1. Rh3Si (Pmma, #51): r2SCAN (remark: the magnetic order is undecided) net magnetic moment 0.28 μB per atom
2. Fe2MoO6 (Pm): r2SCAN+U net magnetic moment 0.00 μB per atom
3. FeB2 (Pmmn): r2SCAN net magnetic moment 0.00 μB per atom
4. Mn2Co5Sn (Amm2, #38): r2SCAN net magnetic moment 1.87 μB per atom
5. Y2Co3Ru (R-3m, #166): r2SCAN net magnetic moment 0.74 μB per atom
6. HfMnNiZn2Ge4 (Amm2, #38): r2SCAN net magnetic moment 0.02 μB per atom
7. Ba3Fe6O6(AsO3)2(AsO4)2 (P-1, #2): r2SCAN+U (remark: the magnetic order is undecided) net magnetic moment 0.00 μB per atom
8. Nb2Te5 (P21/m): r2SCAN+rVV10 net magnetic moment 0.00 μB per atom
9. BTe (P-3): r2SCAN+rVV10 net magnetic moment 0.00 μB per atom
10. Co6Ir (R-3m, #166): r2SCAN net magnetic moment 1.71 μB per atom
11. HfFeP (Pnma): r2SCAN net magnetic moment 0.00 μB per atom
12. YAuF6 (I4/m, #87): r2SCAN net magnetic moment 0.00 μB per atom
13. ScAlNb2Te6 (P3m1, #156): r2SCAN+rVV10 net magnetic moment 0.03 μB per atom
14. MgAu (Pnma, #62): r2SCAN net magnetic moment 0.00 μB per atom
15. Al6WO12 (R32): HSE06 net magnetic moment 0.00 μB per atom
16. ordered K0.5Li0.5O (Cmc2_1, #36): r2SCAN net magnetic moment 0.00 μB per atom
17. FeZrF7 (Immm): r2SCAN+U+rVV10 net magnetic moment 0.00 μB per atom
18. LaF3 (Pnma, #62): r2SCAN net magnetic moment 0.00 μB per atom
19. Ru3Ge2 (Pnma, #62): r2SCAN net magnetic moment 0.35 μB per atom
20. Zr2(PO2F2)2(PO3F)(PO4)F (P2_1/m, #11): r2SCAN+rVV10 net magnetic moment 0.00 μB per atom
21. Y2Sc2ZrP3 (P2_12_12_1, #19): r2SCAN+rVV10 net magnetic moment 0.00 μB per atom
22. Pt2TiGe (Pmmn, #59): r2SCAN net magnetic moment 0.00 μB per atom
23. Co2Ni (P-3m1, #164): r2SCAN+rVV10 net magnetic moment 1.43 μB per atom
24. NiScRhO5 (P2_1/c, #14): r2SCAN+U net magnetic moment 0.08 μB per atom
25. SrV2O4Se2 (P21): r2SCAN (remark: the magnetic order is undecided) net magnetic moment 0.22 μB per atom
26. ScNiC2 (Amm2, #38): r2SCAN net magnetic moment 0.00 μB per atom
27. La2HfO5 (Cmc21): r2SCAN net magnetic moment 0.00 μB per atom
28. Co3Rh4Pt (P-6m2, #187): r2SCAN net magnetic moment 1.22 μB per atom
29. La2Au3Sn (Pmm2, #25): r2SCAN net magnetic moment 0.00 μB per atom
30. La4CuP4O (P2/m, #10): r2SCAN+rVV10 net magnetic moment 0.00 μB per atom
31. chrysoberyl (BeAl2O4): r2SCAN net magnetic moment 0.00 μB per atom
32. Co2Hf2NbN5 (P-3m1): r2SCAN (remark: the magnetic order is undecided) net magnetic moment 0.40 μB per atom